r2SCAN+rVV10 predicts that CsK(OH)I in P21/m, no. 11 has an occupation n_1s per H atom of 0.3, a VBM-referenced center of mass of the occupied H 1s partial DOS of -4.05 eV, an occupation n_5p per I atom of 5.7 and a VBM-referenced center of mass of the occupied I 5p partial DOS of -0.95 eV. r2SCAN gives La2IrPdZn in P4/nmm an occupation n_4d per Pd atom of 9.4, an occupied Pd 4d band center relative to the Fermi level of -3.25 eV, an occupation n_3d per Zn atom of 10 and an occupied Zn 3d band center relative to the Fermi level of -7.46 eV. r2SCAN+rVV10 gives C12H11NO3S2 in P-1, no. 2 an occupation n_2p per N atom of 2.9, a VBM-referenced center of mass of the occupied N 2p partial DOS of -5.85 eV, an occupation n_3p per S atom of 3.8 and a VBM-referenced center of mass of the occupied S 3p partial DOS of -2.79 eV. r2SCAN gives the copper palladium zirconium fluoride CuPdZr2F11 in C2/m, no. 12 an occupation n_3d per Cu atom of 9.7, an occupied Cu 3d band center relative to the Fermi level of -1.15 eV, an occupation n_4d per Pd atom of 8.4, an occupied Pd 4d band center relative to the Fermi level of -2.96 eV, an occupation n_4d per Zr atom of 1.5 and an occupied Zr 4d band center relative to the Fermi level of -7.33 eV. r2SCAN+rVV10 gives CsNaHgCl4 in P21/m an occupation n_5p per Cs atom of 6.0, a VBM-referenced center of mass of the occupied Cs 5p partial DOS of -6.12 eV, an occupation n_5d per Hg atom of 10, a VBM-referenced center of mass of the occupied Hg 5d partial DOS of -5.15 eV, an occupation n_3p per Cl atom of 5.7 and a VBM-referenced center of mass of the occupied Cl 3p partial DOS of -1.13 eV. r2SCAN+rVV10 predicts that Ba2IBrF2 in P4mm, no. 99 has an occupation n_2p per F atom of 5.8 and a VBM-referenced center of mass of the occupied F 2p partial DOS of -3.31 eV. r2SCAN gives the silver manganese chromium sulfide AgMn3Cr8S16 in R3m, no. 160 an occupation n_4d per Ag atom of 9.7, an occupied Ag 4d band center relative to the Fermi level of -3.60 eV, an occupation n_3d per Mn atom of 5.2, an occupied Mn 3d band center relative to the Fermi level of -3.17 eV, an occupation n_3d per Cr atom of 4.7 and an occupied Cr 3d band center relative to the Fermi level of -2.31 eV. r2SCAN+U predicts that the strontium iron gallium oxide Sr2FeGaO5 in Cmc21, no. 36 has an occupation n_3d per Fe atom of 5.7, a VBM-referenced center of mass of the occupied Fe 3d partial DOS of -5.36 eV, an occupation n_4s per Ga atom of 0.5, a VBM-referenced center of mass of the occupied Ga 4s partial DOS of -5.60 eV, an occupation n_4p per Ga atom of 0.8 and a VBM-referenced center of mass of the occupied Ga 4p partial DOS of -3.54 eV. r2SCAN gives the Y-Ir-Ga-Al compound Y2Ir4Ga3Al in P-4m2, no. 115 an occupation n_4p per Ga atom of 2.3, an occupied Ga 4p band center relative to the Fermi level of -3.59 eV, an occupation n_3p per Al atom of 2.0 and an occupied Al 3p band center relative to the Fermi level of -3.95 eV. r2SCAN gives the titanium iron silicide Ti3Fe8Si in R3m, no. 160 an occupation n_3d per Ti atom of 2.9, an occupied Ti 3d band center relative to the Fermi level of -2.01 eV, an occupation n_3d per Fe atom of 6.8, an occupied Fe 3d band center relative to the Fermi level of -2.59 eV, an occupation n_3p per Si atom of 3.3 and an occupied Si 3p band center relative to the Fermi level of -4.02 eV. r2SCAN predicts that the Ca-Ag-Ga-Sn compound Ca3AgGa3Sn2 in P-62m, no. 189 has an occupation n_4d per Ag atom of 9.7, an occupied Ag 4d band center relative to the Fermi level of -5.29 eV, an occupation n_4s per Ga atom of 1.3, an occupied Ga 4s band center relative to the Fermi level of -6.09 eV, an occupation n_4p per Ga atom of 2.5 and an occupied Ga 4p band center relative to the Fermi level of -2.88 eV. r2SCAN+U gives the barium nickel fluoride BaNi2F8 in C2, no. 5 an occupation n_5p per Ba atom of 6.0, a VBM-referenced center of mass of the occupied Ba 5p partial DOS of -9.49 eV, an occupation n_3d per Ni atom of 7.9, a VBM-referenced center of mass of the occupied Ni 3d partial DOS of -3.22 eV, an occupation n_2p per F atom of 5.6 and a VBM-referenced center of mass of the occupied F 2p partial DOS of -2.70 eV. r2SCAN predicts that the calcium magnesium zinc fluoride CaMg2ZnF8 in Cmmm, no. 65 has an occupation n_3d per Zn atom of 10, a VBM-referenced center of mass of the occupied Zn 3d partial DOS of -2.36 eV, an occupation n_2p per F atom of 5.8 and a VBM-referenced center of mass of the occupied F 2p partial DOS of -1.99 eV. r2SCAN+U gives ZnFeF5·2H2O in Imma, no. 74 an occupation n_1s per H atom of 0.3, a VBM-referenced center of mass of the occupied H 1s partial DOS of -6.51 eV, an occupation n_2p per F atom of 5.7 and a VBM-referenced center of mass of the occupied F 2p partial DOS of -2.81 eV. r2SCAN+U gives the europium iron oxide Eu3FeO6 in Cmc21, no. 36 an occupation n_2p per O atom of 4.9 and a VBM-referenced center of mass of the occupied O 2p partial DOS of -2.48 eV. r2SCAN predicts that SrSi2O5 in Cmce, no. 64 has an occupation n_3p per Si atom of 0.9, a VBM-referenced center of mass of the occupied Si 3p partial DOS of -5.43 eV, an occupation n_2p per O atom of 5.2 and a VBM-referenced center of mass of the occupied O 2p partial DOS of -3.27 eV.